DFT results

1. BH2N(CH3)2 on the (111) surface of molybdenum: detailed balance with unit sticking on rev-vdW-DF2 (remark: this method missed its lab check on binding energies) log10 of the desorption rate constant in s⁻¹ (200 °C) -2.9, log10 of the desorption rate constant in s⁻¹ (300 °C) 0.6, log10 of the desorption rate constant in s⁻¹ (400 °C) 3.1
2. H2O on the (10-11) surface of ruthenium: detailed balance with unit sticking on RPBE//rev-vdW-DF2 (remark: the same calculation in rev-vdW-DF2 missed its lab check on binding energies) log10 of the desorption rate constant in s⁻¹ (200 °C) 12.8, log10 of the desorption rate constant in s⁻¹ (300 °C) 13.1, log10 of the desorption rate constant in s⁻¹ (400 °C) 13.3
3. adsorbed HCp on the (100) surface of CoSi terminated by both cobalt and silicon: detailed balance with unit sticking on rev-vdW-DF2 (remark: this method missed its lab check on binding energies) log10 of the desorption rate constant in s⁻¹ (200 °C) 2.5, log10 of the desorption rate constant in s⁻¹ (300 °C) 5.3, log10 of the desorption rate constant in s⁻¹ (400 °C) 7.2
4. SiCl4 on the mixed silicon/titanium-terminated Ti5Si3 (0001) surface: detailed balance with unit sticking on rev-vdW-DF2 (remark: this method missed its lab check on binding energies; the program warned about an electronic state; some starts fell apart, so it may be short-lived) log10 of the desorption rate constant in s⁻¹ (200 °C) -8.3, log10 of the desorption rate constant in s⁻¹ (300 °C) -4.1, log10 of the desorption rate constant in s⁻¹ (400 °C) -1.2
5. CH3 adsorbed on Hf/N-terminated HfN(100): detailed balance with unit sticking on rev-vdW-DF2 (remark: this method missed its lab check on binding energies; the program warned about an electronic state) log10 of the desorption rate constant in s⁻¹ (200 °C) -10.1, log10 of the desorption rate constant in s⁻¹ (300 °C) -5.7, log10 of the desorption rate constant in s⁻¹ (400 °C) -2.7
6. O2 adsorbed on Si-terminated ZrSi2(021) (axes c < a < b): detailed balance with unit sticking on RPBE//rev-vdW-DF2 (remark: the same calculation in rev-vdW-DF2 missed its lab check on binding energies; some starts fell apart, so it may be short-lived) log10 of the desorption rate constant in s⁻¹ (200 °C) -6.6, log10 of the desorption rate constant in s⁻¹ (300 °C) -2.6, log10 of the desorption rate constant in s⁻¹ (400 °C) 0.1
7. SiH4 adsorbed on Si-terminated CoSi2(111): detailed balance with unit sticking on r2SCAN+rVV10//rev-vdW-DF2 (remark: the same calculation in rev-vdW-DF2 missed its lab check on binding energies; an adsorbed state has a lower form, perhaps behind a barrier) log10 of the desorption rate constant in s⁻¹ (200 °C) 11.8, log10 of the desorption rate constant in s⁻¹ (300 °C) 12.0, log10 of the desorption rate constant in s⁻¹ (400 °C) 12.1
8. WO2* on Si-terminated t-WSi2(112): detailed balance with unit sticking on optB88-vdW//rev-vdW-DF2 (remark: the same calculation in rev-vdW-DF2 missed its lab check on binding energies; the surface itself rearranges) log10 of the desorption rate constant in s⁻¹ (200 °C) -42.9, log10 of the desorption rate constant in s⁻¹ (300 °C) -32.3, log10 of the desorption rate constant in s⁻¹ (400 °C) -24.9
9. SiCl2I2 on the Si-terminated PtSi(011) surface (axes b < a < c): detailed balance with unit sticking on optB88-vdW//rev-vdW-DF2 (remark: the same calculation in rev-vdW-DF2 missed its lab check on binding energies; a pose with a barely broken bond is lower; some starts fell apart, so it may be short-lived) log10 of the desorption rate constant in s⁻¹ (200 °C) 10.3, log10 of the desorption rate constant in s⁻¹ (300 °C) 11.4, log10 of the desorption rate constant in s⁻¹ (400 °C) 12.2
10. PH3 surface species on NiSi(010) with Ni and Si in the outermost layer (axis lengths b < a < c): detailed balance with unit sticking on r2SCAN+rVV10//rev-vdW-DF2 (remark: the same calculation in rev-vdW-DF2 missed its lab check on binding energies) log10 of the desorption rate constant in s⁻¹ (200 °C) 4.3, log10 of the desorption rate constant in s⁻¹ (300 °C) 6.3, log10 of the desorption rate constant in s⁻¹ (400 °C) 7.6
11. atomic Br adsorbate on the Mo3Si(110) surface with Si termination: detailed balance with unit sticking on r2SCAN+rVV10//rev-vdW-DF2 (remark: the same calculation in rev-vdW-DF2 missed its lab check on binding energies) log10 of the desorption rate constant in s⁻¹ (200 °C) -17.3, log10 of the desorption rate constant in s⁻¹ (300 °C) -11.8, log10 of the desorption rate constant in s⁻¹ (400 °C) -8.0
12. F adatom on Al/Rh-terminated RhAl(110): detailed balance with unit sticking on optB88-vdW//rev-vdW-DF2 (remark: the same calculation in rev-vdW-DF2 missed its lab check on binding energies) log10 of the desorption rate constant in s⁻¹ (200 °C) -36.3, log10 of the desorption rate constant in s⁻¹ (300 °C) -27.6, log10 of the desorption rate constant in s⁻¹ (400 °C) -21.4
13. CO2 on the (111) surface of copper: detailed balance with unit sticking on optB88-vdW//rev-vdW-DF2 (remark: the same calculation in rev-vdW-DF2 missed its lab check on binding energies) log10 of the desorption rate constant in s⁻¹ (200 °C) 12.1, log10 of the desorption rate constant in s⁻¹ (300 °C) 12.3, log10 of the desorption rate constant in s⁻¹ (400 °C) 12.4
14. SiFI3(ads) on hex. MoSi2(10-11) (Si-term.): detailed balance with unit sticking on r2SCAN+rVV10//rev-vdW-DF2 (remark: the same calculation in rev-vdW-DF2 missed its lab check on binding energies) log10 of the desorption rate constant in s⁻¹ (200 °C) 10.6, log10 of the desorption rate constant in s⁻¹ (300 °C) 11.7, log10 of the desorption rate constant in s⁻¹ (400 °C) 12.4
15. atomic Br adsorbed on Si/Ti-terminated C54-TiSi2(131) (axes a < b < c): detailed balance with unit sticking on rev-vdW-DF2 (remark: this method missed its lab check on binding energies) log10 of the desorption rate constant in s⁻¹ (200 °C) -25.9, log10 of the desorption rate constant in s⁻¹ (300 °C) -19.0, log10 of the desorption rate constant in s⁻¹ (400 °C) -14.1
16. PH3 on the Si-terminated IrSi(011) surface (axes b < a < c): detailed balance with unit sticking on RPBE//rev-vdW-DF2 (remark: the same calculation in rev-vdW-DF2 missed its lab check on binding energies) log10 of the desorption rate constant in s⁻¹ (200 °C) 10.6, log10 of the desorption rate constant in s⁻¹ (300 °C) 11.5, log10 of the desorption rate constant in s⁻¹ (400 °C) 12.2